{"formula": "Ni(CO)4 on an otherwise clean Cu(111) surface", "case": "1.14 intact molecules per nm²", "xc": "rev-vdW-DF2", "shortest bond length between an C atom of the adsorbate and an Cu atom of the surface [Å]": 1.97}